Computed values

Ru(0001) with a quarter monolayer of atomic oxygen adsorbed at hcp hollows in a (2×2) arrangement, surface Ru atom (bonded to 2 O and 9 Ru, and to Ti of the adsorbate; 1.3 Å below the adsorbate-free surface's top heavy atom) beside the adsorbed product of the step TiCl4 → TiCl3* + Cl*, coverage 0.99 per nm² by r2SCAN on r2SCAN+rVV10 geometries (remark: the product may have lower forms) → initial-state Bader charge of Ru (no core hole) 0.24 e, q_Bader(Ru) with the core hole (hole charge included) -0.07 e
clean RuAl(110), surface Ru atom (bonded to H, 6 Al and 4 Ru, and to C of the adsorbate; level with the adsorbate-free surface's top heavy atom) beside reacted Sn(NMe2)4 (split into C6H18N3Sn (on Al and Ru) and C2H6N (on Al and Ru)), coverage 1.00 per nm² by r2SCAN on r2SCAN+rVV10 geometries (remark: other products may be lower) → initial-state Bader charge of Ru (no core hole) -1.63 e, q_Bader(Ru) with the core hole (hole charge included) -1.50 e